Calculated properties

Q: What does r2SCAN+rVV10 give for the etch step (*Si)2(*SiF)Si• + CH3Cl(g) → (*Si)2(*SiF)SiCl + CH3(g) (the dangling bond taking Cl from CH3Cl) on (2×1) Si(100) with one fluorine atom chemisorbed on each atom of the surface dimers (simulation cell of 1.18 nm²) (remark: this method missed its lab check on barriers; semilocal DFT tends to lower or remove radicals' barriers)?
A: The activation barrier relative to the adsorbed reactants is 0.31 eV, the transition-state energy relative to the separated reactants is -0.08 eV, the reverse barrier from the adsorbed products is 0.55 eV and the overall E$_{a}$ (max. rise from any state to a later one, incl. desorption) is 0.31 eV.

Task: estimate the RPBE//r2SCAN+rVV10 result for the reaction O-H* + (O)2BCl* → (O)3B* + HCl (later ligand exchange; following O-H* + BCl3 → O-BCl2* + HCl and then O-H* + O-BCl2* → (O)2BCl* + HCl; the grafted B is bonded to two O of the surface) on a-SiO$_{2}$ surface, OH coverage 4.1 nm⁻² (A = 1.45 nm² per surface cell) (remark: r2SCAN+rVV10 missed its lab check on barriers; may be largely strain; one patch of a glass that a learned potential made).
Answer: activation energy from the start of the reaction path 1.97 eV and reverse barrier from the adsorbed products 0.67 eV

Q: What does rev-vdW-DF2//r2SCAN+rVV10 give for the etch step (*Si)2GeF2 + HF(g) → (*Si)GeF3 + *SiH (HF breaking the Ge-Si back bond; once the site has reacted with 1 HF) on Si$_{0.5}$Ge$_{0.5}$(100) (2×1) reconstruction with one H on each atom of the dimers (initial bond lengths at one Ge site: Ge–F 1.74 and 1.76 Å, Ge–Si 2.39 and 2.39 Å, cell area 1.22 nm²) (remark: r2SCAN+rVV10 missed its lab check on barriers; one random arrangement of the alloy)?
A: The activation barrier relative to the adsorbed state is 1.85 eV, the transition-state energy relative to the separated reactants is 1.45 eV and the reverse activation energy is 1.66 eV.